First-principles data

According to vdW-DF2, a CdHg₂SSe₂(100) slab [Cmc2₁] (19.2 Å thin film) (remark: doubtful: it includes the strain energy of another functional's geometry) has a surface energy of 0.19 J/m2.

According to SCAN+rVV10, Na incorporated on the As sublattice in Cu₃AsS₄ [I4̄2m] (1 of 4 replaced) (remark: doubtful: it includes the strain energy of another functional's geometry) has a substitution energy of 0.20 eV.

At the AM05 level, Ta₂Nb₂CN₃ [P3̄m1] shows a density of states within about 0.4 eV of the Fermi level of 0.381 states/eV per atom.

According to r2SCAN, Ge incorporated on the P sublattice in In₄NP₂As [Pmm2] (1 of 8 replaced) has a density of states within about 0.4 eV of the Fermi level of 0.168 states/eV per atom.

According to r2SCAN, Tl₃OAt [P6₃/mmc] has a lattice constant a of 7.389 Å and a lattice constant c of 6.488 Å.

According to HSE06, a neutral N self-interstitial in Ti₄InSbN₂ [P6̄m2] (relative to the pure elements, supercell of 32 atoms) (remark: doubtful: it includes the strain energy of another functional's geometry) has a formation energy of 0.14 eV.

At the r2SCAN level, Ni substituting for Co (site 2 of 2) in Hf3Zr3Co4Si6 [Amm2] (1 in 12) shows a density of states within about 0.4 eV of the Fermi level of 0.683 states/eV per atom.

According to LDA, a sheet of NbS2H [R3m] (2 layers) has an ionization energy of 6.42 eV.

At the LDA level, Sc incorporated on the Ti sublattice (14-fold site) in Ti₅Ni₃ [P4/mmm] (1 of 20 replaced) (remark: doubtful: it includes the strain energy of another functional's geometry) shows a substitution energy of 0.18 eV.

According to rev-vdW-DF2, a neutral S vacancy (site 3 of 3) in Mo₄S₃Se₃Te₂ [Cm] (24 atoms/cell) (remark: doubtful: it relaxed to a cell whose proportions differ from the given one's by over 8%) has a calculated gap between filled and empty levels of 0.186 eV.

According to r2SCAN+D4, a neutral La vacancy in BaLaNO [Pca2₁] (32 atoms/cell) has a net spin moment of the cell of 3 μB and a largest spin moment on one atom of 0.756 μB.

According to rMS-RPBEl, Ag incorporated on the Ni sublattice (site 2 of 2) in TiNi₄Al₅ [P4/mmm] (1 of 16 replaced) (remark: doubtful: it includes the strain energy of another functional's geometry) has a substitution energy of 1.55 eV.

At the HSE06+D3 level, MgSn2O3 [Pmmn] shows a calculated smallest direct gap of 2.101 eV.

At the vdW-DF-C09 level, a neutral Sc vacancy (site 1 of 3) in Y3Sc4InN8 [P-4m2] (32-atom cell) (remark: doubtful: the moment doesn't fit the electron count, so bands are partly filled on this k-mesh) shows a net spin moment of the cell of 0.610 μB and a largest spin moment on one atom of 0.077 μB.

At the PBEsol level, a (101) film of Fe₂Co₄CGe₂ (t_film ≈ 12 Å, surface ∥ parent {111}_cubic, outermost Co → Pt) shows a work function of 5.40 eV.

At the rSCAN level, In₃S₄ [Fd3̄m] shows a density of states within about 0.4 eV of the Fermi level of 0.329 states/eV per atom.

At the PBEsol level, a neutral Ti self-interstitial in Hf₂Ti₂N₃ [P1̄] (35 atoms/cell) shows a density of states within about 0.4 eV of the Fermi level of 0.432 states/eV per atom.

At the PBEsol level, a Cs₂ZrCl₄Br₂(100) slab [C2/m] (12.8 Å thin film) shows an electron affinity of 2.89 eV.

At the PET-OMAD-S (machine-learned potential) level, a neutral Rh vacancy in Ru₅Rh [R32] (supercell size: 24 atoms, chemical potential limit: Ru-rich) shows a formation energy of 2.89 eV.

At the r2SCAN+D3(BJ)-ATM level, a sodium alanate(101) slab [I4₁/a] (9.0 Å thin film) shows an ionization energy of 5.89 eV.

According to MACE-MPA-0 (machine-learned potential), Co₃RuNi₄Si₄ [Pm] has a bulk modulus of 197 GPa.

At the TM level, Ga15Al9Se12P2S10 [Cm] (far pair) (remark: doubtful: it includes the strain energy of another functional's geometry) shows an interaction energy of the pair (negative for attraction) of -0.295 eV.

According to PET-OMat-S (machine-learned potential), SrPtZn [P6₃/mmc] has a shear modulus (Hill average) of 20.38 GPa, a Young's modulus (Hill average) of 54.80 GPa, an elastic constant C11 of 106.6 GPa, an elastic constant C12 of 72.13 GPa, an elastic constant C13 of 39.74 GPa and an elastic constant C33 of 58.44 GPa.

At the MACE-MPA-0+D3(BJ) (machine-learned potential) level, SbTeBr [P3m1] shows a bulk modulus of 22 GPa.

At the PBEsol level, Zr incorporated on the Ti sublattice in Ba₃ScTi₂O₉ [P3̄m1] (1 of 4 replaced) (remark: doubtful) shows a substitution energy of -0.58 eV.

At the BEEF-vdW level, Ti₂Ni₂GeSi [Pmc2₁] shows a density of states within about 0.4 eV of the Fermi level of 0.560 states/eV per atom.

According to GW (G₀W₀@PBEsol), the (010) surface of Sr2CaP4 [Fdd2] (8.6 Å film) has a calculated band gap of 2.12 eV.

At the MS0 level, Rb3NiF7 [P4/mbm] shows a calculated widest gap near the Fermi level of 1.394 eV and a calculated gap between filled and empty levels of 1.394 eV.

At the r2SCAN level, a Rh₅Cu(100) slab [C2/m] (11.9 Å thin film) shows a surface energy of 2.59 J/m2.

According to HSEsol, a (110) film of Au₈Ag (t_film ≈ 12 Å, surface ∥ parent {100}_cubic, outermost Au → Pt) has a calculated band gap of 0.00 eV.

According to r2SCAN, Cr incorporated on the Al sublattice in MnAl₁₂ [Im3̄] (1 of 24 replaced) (remark: doubtful: the cells may be in different spin or electronic states, so their differences needn't come from the stated change) has a density of states within about 0.4 eV of the Fermi level of 0.344 states/eV per atom and a net spin moment of the cell of 3.664 μB.

At the r2SCAN level, a neutral Ag self-interstitial in Au₃Ag [Cmmm] (32 atoms/cell) shows a largest shift of a host atom of 0.619 Å.